Computed values

compound; method; remark; base-10 logarithm of the high-pressure limiting rate constant (in s⁻¹) at 200 °C; base-10 logarithm of the high-pressure limiting rate constant (in s⁻¹) at 300 °C; base-10 logarithm of the high-pressure limiting rate constant (in s⁻¹) at 400 °C
gas-phase reaction SnMe3(OtBu) → SnMe3(OH) + Me2C=CH2; transition-state theory on r²SCAN-D4//PBE0-D3(BJ); not checked against measurements; -11.5; -7.1; -4.0
gas-phase reaction In(iPr)Cl2 → InHCl2 + propene; transition-state theory on CCSD(T)//PBE0-D3(BJ); not checked against measurements; -10.4; -6.3; -3.4
the gas-phase reaction Ru(EtCp)Et(CO)2 → Ru(EtCp)H(CO)2 + C2H4; transition-state theory on CCSD(T)//PBE0-D3(BJ); not checked against measurements; -8.6; -4.7; -1.9
the gas-phase reaction SiH2I2 → SiI2 + H2; transition-state theory on CCSD(T)//PBE0-D3(BJ); not checked against measurements; -15.7; -10.5; -6.9
gas-phase reaction SnMe3(NHtBu) → SnMe3(NH2) + Me2C=CH2; transition-state theory on r²SCAN-D4//PBE0-D3(BJ); not checked against measurements; -15.1; -10.1; -6.6
the gas-phase reaction SeH(tBu) → SeH2 + Me2C=CH2; transition-state theory on r²SCAN-D4//PBE0-D3(BJ); "not checked against measurements; the program warned about an electronic state"; -6.7; -3.1; -0.5
gas-phase reaction AlH2(NH2) → AlH + NH3; transition-state theory on ωB97M-V//PBE0-D3(BJ); "not checked against measurements; the program warned about an electronic state"; -19.8; -13.9; -9.8
the gas-phase reaction AsH2(NEt2) → AsH3 + EtN=CHMe; transition-state theory on r²SCAN-D4//PBE0-D3(BJ); not checked against measurements; -20.6; -14.7; -10.5